{"compound": "Hg₇Se₂", "space_group": "P4̄m2", "method": "r²SCAN+rVV10", "volume per atom [Å3/atom]": 26.6}
{"compound": "Sr₄La₄Al₇ReO₂₄", "space_group": "P4̄3m", "method": "r2SCAN meta-GGA", "volume per atom [Å3/atom]": 11.1}
{"compound": "ordered HgTa₀.₅Nb₀.₅S₂", "space_group": "Pm", "method": "r²SCAN+rVV10", "volume per atom [Å3/atom]": 21.5}
{"compound": "TiWO5", "space_group": "Cm", "method": "r²SCAN+U", "volume per atom [Å3/atom]": 13.2}